First-principles data

corundum (aluminium oxide), Zr substituting for Al next to N substituting for O, -1 charge state, S = 1/2, symmetry close to C1
functional: r2SCAN on HSE06 geometries
net spin magnetization summed over all Al sites: 0.04 electrons
net spin magnetization summed over all N sites: -0.01 electrons
net spin magnetization summed over all O sites: 0.28 electrons
net spin magnetization summed over all Zr sites: 0.69 electrons

wurtzite aluminum nitride, H at an interstitial site next to Be substituting for Al, q = -1, S = 1/2, approximate Cs symmetry
functional: PBEsol on HSE06 geometries
remark: this charge is never the stable one
net spin magnetization summed over all Al sites: 0.12 electrons
net spin magnetization summed over all Be sites: 0.00 electrons
net spin magnetization summed over all H sites: 0.47 electrons
net spin magnetization summed over all N sites: 0.41 electrons